Simulation summary

When Ti2Ag (I4/mmm, #139) (at a pressure of 4.5 GPa) is calculated with DFT (r2SCAN), the density of electronic states g(E) within roughly 0.2 eV on either side of the Fermi level is 0.633 states/eV per atom and the ⟨vF⟩ is 3.623 10⁵ m/s.
We ran DFT (LDA) on ReMoSSe3 (P3m1) and found that its density of electronic states g(E) within roughly 0.2 eV on either side of the Fermi level is 0.488 states/eV per atom.
We ran DFT (r2SCAN) on LaB2 (P6/mmm, #191) ((11-20) biaxial strain, ε = +3%) and found that its density of electronic states g(E) within roughly 0.2 eV on either side of the Fermi level is 0.481 states/eV per atom, its ⟨vF⟩ is 6.100 10⁵ m/s and its average in-plane normal stress (+ tensile, − compressive) is 2.365 GPa.
When HfW2MoN4 (P-6m2, #187) (ε_[0001] = +1.5%, uniaxial) is calculated with DFT-PBEsol, the density of electronic states g(E) within roughly 0.2 eV on either side of the Fermi level is 0.372 states/eV per atom, the strain energy per atom is 4.034 meV per atom and the applied uniaxial stress (σ > 0 for tension) is 8.874 GPa.
When PtTe2 (P-3m1, #164) is calculated with DFT (r2SCAN), the density of electronic states g(E) within roughly 0.2 eV on either side of the Fermi level is 0.389 states/eV per atom.
When NbNiSi (F-43m, #216) (at a pressure of 1.5 GPa) is calculated with DFT (LDA), the density of electronic states g(E) within roughly 0.2 eV on either side of the Fermi level is 0.890 states/eV per atom and the ⟨vF⟩ is 3.258 10⁵ m/s.
We ran DFT-PBEsol on LiNbO3-type MnSnO3 ((0001) biaxial strain, ε = -2%) (remark: doubtful) and found that its density of electronic states g(E) within roughly 0.2 eV on either side of the Fermi level is 0.102 states/eV per atom.
When ZrNb3Si2Ge2 (Pmm2, #25) ((001) biaxial strain, ε = +1.6%) is calculated with DFT-PBE, the density of electronic states g(E) within roughly 0.2 eV on either side of the Fermi level is 0.546 states/eV per atom.
When TiMo (R-3m) is calculated with rSCAN, the density of electronic states g(E) within roughly 0.2 eV on either side of the Fermi level is 1.149 states/eV per atom and the ⟨vF⟩ is 4.217 10⁵ m/s.
When Sr2TiTaO6 (P4/mmm, #123) (uniaxially strained by +3% along [100], zero transverse strain) is calculated with DFT-PBE, the density of electronic states g(E) within roughly 0.2 eV on either side of the Fermi level is 0.235 states/eV per atom, the strain energy per atom is 11.00 meV per atom and the applied uniaxial stress (σ > 0 for tension) is 8.943 GPa.
When a two-dimensional (2D) nanosheet of V2CO2 is calculated with DFT-PBEsol, the density of electronic states g(E) within roughly 0.2 eV on either side of the Fermi level is 0.768 states/eV per atom, the DOS spin polarization near EF is 42.46 % and the maximum atom-resolved spin moment is 0.337 μB.
When PbSi3C2Ge2 (Cmm2, #35) is calculated with DFT-PBE, the density of electronic states g(E) within roughly 0.2 eV on either side of the Fermi level is 0.321 states/eV per atom.